First-principles data

Within r²SCAN+rVV10, C11H9ClN2O2 (P-1) is found to have an energy above hull of 276 meV/atom, a cohesive energy of 5.08 eV/atom and a density of 1.55 g/cm³.
YCrSnO6 (Cc) was studied in r²SCAN+U, where its mean spins with what they induce (Cr) equals 1 μB.
Within r²SCAN shifted to the HSE06 gap, Bi₇Ta₃O₁₈ (P1, #1) is found to have an onset of direct absorption at 1 per μm of 3.99 eV, a computed onset above band gap of 0.32 eV, an onset of direct absorption at 10 per μm of 4.40 eV, a direct absorption at 589 nm of 0.00 per μm and an efficiency of an ideal solar cell 0.5 μm thick by direct absorption of 0.0 %.
Within r2SCAN meta-GGA, EuAu2AlSi (P4/nmm) is found to have an energy of formation of -0.69 eV per atom.
Within r2SCAN meta-GGA, CrCo₂ZnN (P4/mmm, #123) is found to have a width of hyperbolic range of 0.00 eV and a mean interband ε2 from 800 to 2500 nm of 31.
double perovskite La₂CoTiO₆ was studied in r²SCAN+U, where its elastic constant (C46) equals -0.7 GPa.
Within r²SCAN+U, inverse trirutile Mn₂TeO₆ (P4₂/mnm, #136) is found to have a distance to the next valence band of its spin of 0.20 eV.
Within r2SCAN meta-GGA, Zr2Cr4Co3C3 (C2/c) is found to have a magnetisation of 0.76 T and a spin polarisation at Fermi level of 3 %.
KNaPbCl₆ (P3̄1c, #163) was studied in r²SCAN+rVV10, where its quadrupole coupling size (Na) equals 0.567 MHz, its highest NQR line (Na) equals 0.283 MHz, its field gradient Vzz (Pb) equals -0.50 ×10²¹ V/m², its field gradient's asymmetry (Pb) equals 0.00, its field gradient Vzz (Cl) equals 18.9 ×10²¹ V/m² and its field gradient's asymmetry (Cl) equals 0.14.
Na3Sr2SbO6 (C2/m) was studied in r2SCAN meta-GGA, where its distance to the next valence band equals 0.09 eV.
Y₃AgIn (Cmcm, #63) was studied in r2SCAN meta-GGA, where its states at the Fermi level per eV per atom of its element (Y 4d) equals 0.77, its states at the Fermi level per eV per atom of its element (Ag 4d) equals 0.069, its states at the Fermi level per eV per atom of its element (In 5s) equals 0.011 and its states at the Fermi level per eV per atom of its element (In 5p) equals 0.19.
Within r2SCAN meta-GGA, ScAu₃Zn₂ (P3̄m1, #164) is found to have a resistivity times mean free path along worst axis of 19.6 ×10⁻¹⁶ Ω m².
FePd₂ (P3̄m1, #164) was studied in r2SCAN meta-GGA, where its interband ε2 (3 eV) equals 15 and its interband ε2 (5 eV) equals 5.0.
Within r2SCAN meta-GGA, La₂Rh₃PdSn₄ (P4̄m2, #115) is found to have a colour CIELAB (L*) of 74, a colour CIELAB (a*) of -4, a colour CIELAB (b*) of 8 and a colour CIELAB (C*) of 9.
Within r²SCAN+rVV10, C₄H₇CdIN₂OS₂ (P2₁/c, #14) is found to have a bulk over shear modulus of 2.13, a longitudinal sound speed of 2.94 km/s, a transverse sound speed of 1.58 km/s, a mean sound speed of 1.76 km/s, a Debye temperature of 219 K and a minimum lattice thermal conductivity of 0.59 W/(m K).
Ta2CrFe (Cmcm) was studied in r2SCAN meta-GGA, where its resistivity times mean free path along worst axis equals 19.4 ×10⁻¹⁶ Ω m² and its spin polarisation of current equals 1 %.
C₁₄H₂₀O₈ (C2, #5) was studied in r²SCAN+rVV10, where its hole mass (at 2° from the normal to the ab plane) equals 3.3 m_e, its hole mass (at 2° from a) equals 24 m_e and its hole mass (along b) equals 37 m_e.
Within r2SCAN meta-GGA, Ba2Zn2AsPO (Cm) is found to have a nearest neighbours (Zn–O) of 2.07 Å, a nearest neighbours (Zn–P) of 2.41 Å, a nearest neighbours (Zn–As) of 2.47 Å and a nearest neighbours (Ba–O) of 2.77 Å.
Within r2SCAN meta-GGA, YAg3 (Pm-3n) is found to have a unscreened plasma energy of free electrons of 2.49 eV, a lowest plasmon of 10.49 eV, an interband onset of 0.65 eV, a plasmonic quality −ε1/ε2 at 633 nm of 0.18, a sunlight absorbed by an opaque piece of 41 % and a daylight through a 10 nm film of 20 %.
(NH4)2Nd2(CO3)(C2O4)3·2H2O (P-1) was studied in r²SCAN+rVV10, where its elastic constant (C24) equals 6.0 GPa, its elastic constant (C25) equals -9.3 GPa, its elastic constant (C26) equals -3.8 GPa, its elastic constant (C34) equals -8.5 GPa, its elastic constant (C35) equals -0.4 GPa and its elastic constant (C36) equals -0.5 GPa.
SrPdBr5 (C2/c) was studied in r²SCAN+rVV10, where its electrons per atom (filled shells, Pd 4d) equals 8.7, its band centre from the valence band top (filled shells, Pd 4d) equals -3.38 eV, its electrons per atom (filled shells, Br 4p) equals 5.4 and its band centre from the valence band top (filled shells, Br 4p) equals -2.57 eV.
Within r2SCAN meta-GGA, Y₃RhZn (Fmmm, #69) is found to have a colour CIELAB (L*) of 78, a colour CIELAB (a*) of 2, a colour CIELAB (b*) of 9 and a colour CIELAB (C*) of 9.
CaZr₂Rh₃ (P4/mmm, #123) was studied in r2SCAN meta-GGA, where its quadrupole coupling size (Zr) equals 3.04 MHz and its highest NQR line (Zr) equals 0.913 MHz.
Ba₃SiBr₂ (C2/m, #12) was studied in r²SCAN+rVV10 shifted to the HSE06 gap, where its refractive index at long wavelengths equals 3.05, its electronic permittivity equals 9.32, its refractive index at 589 nm equals 2.41, its birefringence at long wavelengths equals 0.217, its birefringence at 589 nm equals 0.729 and its onset of direct absorption at 1 per μm equals 0.66 eV.
Within r2SCAN meta-GGA, YMg₂Pd₂ (I4/mmm, #139) is found to have a states at the Fermi level of 0.45 per eV per atom.
Within r2SCAN meta-GGA, CuGe13Si17P (Pm) is found to have a mean Bader basin volume (Cu) of 17.4 Å³, a mean Bader basin volume (Ge) of 22.5 Å³, a mean Bader basin volume (Si) of 19.6 Å³ and a mean Bader basin volume (P) of 25.0 Å³.
Within r2SCAN meta-GGA, URuB4 (Cmmm) is found to have a plasma frequency of 2.09 eV, a rms Fermi velocity of 1.89 ×10⁵ m/s, a resistivity times mean free path of 24.3 ×10⁻¹⁶ Ω m², a lowest plasma frequency of 2.04 eV, a highest plasma frequency of 2.15 eV and a resistivity times mean free path along best axis of 22.4 ×10⁻¹⁶ Ω m².
Ir-193 Moessbauer spectrometry of Zr₃Ir₇Si₄ (C2/m, #12) was studied in r2SCAN meta-GGA, where its mean isomer shift against Ir metal equals 0.15 mm/s.
Within r²SCAN+U+rVV10, Ag₂MnAuCl₆ (P1, #1) is found to have a computed band gap of 0.00 eV.
Within r²SCAN+U, FrRa2Ni2F9 (R3m) is found to have an energy above hull of 16 meV/atom, a density of 7.18 g/cm³ and a formation energy with spin-orbit coupling of -3.171 eV/atom.
Zr2RhGa8 (P4/mmm) was studied in r2SCAN meta-GGA, where its interband ε2 (0.5 eV) equals 52, its interband ε2 (0.75 eV) equals 48, its interband ε2 (1 eV) equals 39, its interband ε2 (1.25 eV) equals 34, its interband ε2 (1.5 eV) equals 23 and its interband ε2 (2 eV) equals 21.
Within r²SCAN+rVV10, ordered W₀.₅Mo₀.₅TeSe (P6̄m2, #187) is found to have an energy above hull of 71 meV/atom, a cohesive energy of 4.52 eV/atom, a density of 8.33 g/cm³ and a formation energy with spin-orbit coupling of -0.373 eV/atom.